Calculated properties

Task: estimate the r²SCAN result for an O atom (neighbours Zn at 1.86 Å (which has 3 O), In at 2.07 Å (5 O), In at 2.13 Å (5 O); 2.74 Å from the defect) at interstitial H (charge 0; as H on metal; nearest metals Zn at 1.8 Å, In at 2.2 Å, In at 2.8 Å, In at 3.0 Å and Zn at 3.1 Å) in amorphous In-Zn mixed oxide with a molar In-to-Zn ratio of 5:1 (remark: a learned potential made the glass; the structure isn't a minimum in HSE06; this form is never the stable one in HSE06).
Answer: ¹⁷O isotropic hyperfine coupling constant -8.2 MHz, ¹⁷O hyperfine tensor eigenvalue closest to zero 0.8 MHz, principal value of A(¹⁷O) with the second-largest magnitude 1.2 MHz and largest-magnitude principal value of the ¹⁷O hyperfine tensor -26.7 MHz

Task: estimate the HSE06 on r2SCAN geometries result for an O atom (neighbours Ga at 1.83 Å (which has 4 O), Ga at 2.00 Å (4 O), In at 2.22 Å (6 O); 5.35 Å from the defect) at an O vacancy holding one H (charge 0; as H on metal; the missing O was bonded to 1 Ga and 3 Zn; nearest metals Zn at 1.5 Å, Ga at 2.0 Å, Zn at 2.5 Å, Ga at 3.1 Å and Zn at 3.1 Å) in In-Ga-Zn oxide (amorphous, 1:3:6 metal atomic ratio) (remark: not checked against measurements; a learned potential made the glass; this form is never the stable one in HSE06).
Answer: ¹⁷O isotropic hyperfine coupling constant -38.3 MHz, ¹⁷O hyperfine tensor eigenvalue closest to zero -28.0 MHz, principal value of A(¹⁷O) with the second-largest magnitude -28.1 MHz and largest-magnitude principal value of the ¹⁷O hyperfine tensor -58.9 MHz